First-principles data

DFT (r2SCAN) gives Mn$_3$Fe$_3$Ga$_2$ (space group Pmmm) a calculated VBM–CBM gap of 0.00 eV.
r2SCAN+rVV10 predicts that BaHo$_2$Te$_4$ (space group Pnma) has a valence-band separation E$_{v1}$ − E$_{v2}$ of 0.07 eV.
DFT (r2SCAN) gives BaPd$_6$Sb$_4$ (space group P$\bar{6}$m2) a bulk elastic modulus of 109 GPa.
DFT (r2SCAN) predicts that ZnIrNbO$_6$ (space group P4$_2$nm) has a magnetic moment per atom of 0.00 μB per atom.
r2SCAN+rVV10 predicts that Fe$_3$GeTe$_2$ (FGT) (space group P6$_3$/mmc) has a worst-axis ρ$_{0λ}$ of 53.6 ×10⁻¹⁶ Ω m² and a current spin polarisation P of 66 %.
DFT (r2SCAN) gives Cu$_2$Au$_3$Al$_2$ (space group C2/m) a ħω_p (intraband, unscreened) of 6.99 eV, a minimum unscreened plasma energy over polarizations of 6.55 eV, a lowest plasmon frequency of 12.51 eV, a localized surface plasmon resonance quality factor −ε$_1$/ε$_2$ at 633 nm of 0.81, a solar absorptance at zero transmittance of 27 % and a fraction of daylight transmitted by a 10-nm-thick film of 27 %.
r2SCAN+rVV10 gives 1T'-TaTe2 (space group C2/m) a 5d-projected local density of states at the Fermi level per eV per tantalum atom of 0.60, a 5s-projected local density of states at the Fermi level per eV per tellurium atom of 0.009 and a 5p-projected local density of states at the Fermi level per eV per tellurium atom of 0.19.
DFT (r2SCAN) gives SrPd$_6$Pt$_6$ (space group Immm) an Im ε$_{inter}$ at ħω = 0.5 eV of 139, an Im ε$_{inter}$ at ħω = 0.75 eV of 79, an Im ε$_{inter}$ at ħω = 1 eV of 53, an Im ε$_{inter}$ at ħω = 1.25 eV of 39, an Im ε$_{inter}$ at ħω = 1.5 eV of 28 and an Im ε$_{inter}$ at ħω = 2 eV of 18.